1. Al₃AsSb₂(112̄0) slab (space group P3m1, no. 156), 6.4 Å slab: HSE06 electron affinity 4.87 eV